Computed values

Crystal; Case; Method; Remark; Result
bare (0001) face of ruthenium; "reaction Ru(tmm)(CO)3 → C7H5O3Ru* + H* (by C-H scission; Ru(tmm)(CO)3 = tricarbonyl(trimethylenemethane)ruthenium) at a full inhibitor layer of butanal (bound by butanal → C4H7O* + ½ H2; 3.8 per nm²), 1.57 nm² slab cell, gas phase at 10 Pa"; transition-state theory on rev-vdW-DF2//r²SCAN+rVV10; "not checked against measurements; assumes that the H is carried off; the inhibitors move aside, over an unknown barrier; with estimated vibrations"; "log10 of the net rate per site in s⁻¹, ignoring competing reactions (150 °C) -8.5; log10 of the net rate per site in s⁻¹, ignoring competing reactions (250 °C) -7.1; log10 of the net rate per site in s⁻¹, ignoring competing reactions (350 °C) -6.1"
gas-phase reaction GeH3(OH) → GeH2 + H2O; -; CCSD(T)//PBE0-D3(BJ); not checked against measurements; activation enthalpy at 298 K (one step) 243.0 kJ/mol
ZB Ga0.75Sc0.25N containing 16.7% lutetium (cation basis); fully relaxed Ga28Sc12Lu8N48 supercell, one special quasi-random structure; DFT-LDA; not checked against measurements; energy relative to the wurtzite phase 68.1 meV per formula unit
amorphous SiO2 surface at a coverage of 4.1 Si-CH3 groups per nm²; "C atom (in C4F5; bonded to 2 F and C, and to C of the surface) of reacted hexafluorobutadiene (split into C5H3F5 (with CH3 from the slab, with no bond to the surface) and F (on Si)), adsorbed at an areal density of 0.69/nm²"; HSE06 ΔSCF on r²SCAN+rVV10 geometries; "not checked against measurements; one small patch, and a learned potential made the glass; other products may be lower"; core-level C 1s binding-energy shift (relative to C bonded to 2 F and C in gaseous C4F6) -0.35 eV
atomic H adsorbed on Ir(111) precovered with 7.8 CH3 per nm²; 1.03 nm² cell; RPBE//rev-vdW-DF2; the same calculation in rev-vdW-DF2 missed its lab check on clean surfaces; "formation energy (against H2(g)) -0.07 eV; change in adsorption energy from the clean surface (positive if weaker) 0.31 eV"
wurtzite gallium mononitride; Pt atom occupying a Ga lattice site, neutral defect with 3 unpaired electrons, concentration 1 × 10²⁰ cm⁻³; PBEsol (partly with r²SCAN force constants) + T-matrix and Boltzmann transport; "the same calculation in r2SCAN missed its lab check; leaves out scattering by the defect's spin or reorientation"; "mean phonon-defect scattering rate from the mass change alone (1 THz) 0.18 ns⁻¹; mean phonon-defect scattering rate from the mass change alone (1.5 THz) 1.2 ns⁻¹; mean phonon-defect scattering rate from the mass change alone (2 THz) 5.7 ns⁻¹; mean phonon-defect scattering rate from the mass change alone (3 THz) 120 ns⁻¹; mean phonon-defect scattering rate from the mass change alone (4 THz) 60 ns⁻¹; mean phonon-defect scattering rate from the mass change alone (6 THz) 32 ns⁻¹"
aqueous equilibrium [Al(C2H7O7P2)(H2O)4]²⁺ + H2O ⇌ [Al(C2H6O7P2)(H2O)5]⁺ + H⁺; ligand, in any protonation state: 1-hydroxyethane-1,1-diphosphonate; PBE0-D3(BJ)/SMD//B3LYP-D4 with no outer waters and a literature proton hydration energy; "the same calculation in ωB97M-V/SMD missed its lab check; the method's mean absolute error on like measurements is 4.1 log units"; pKa at 25 °C -2.4
amorphous-phase InGaZnO4; "Zn atom (neighbours O at 1.94, 2.04 and 2.10 Å; H at 1.66 Å; nearest metal Ga at 3.00 Å; 1.59 Å from the defect) at an O vacancy holding one H (charge -1; as H on metal; the missing O was bonded to 2 In and 2 Zn; nearest metals Zn at 1.6 Å, Zn at 2.2 Å, In at 2.3 Å, In at 2.6 Å and Zn at 3.1 Å)"; LAK on r²SCAN geometries; "such values missed their lab check; a learned potential made the glass; it may ionize in a larger cell; metals trap two of the electrons, and in HSE06 such forms are almost never as stable as charge +1; includes a lasting rearrangement of the glass"; "quadrupole coupling C_Q of ⁶⁷Zn -16.9 MHz; field-gradient asymmetry η 0.43"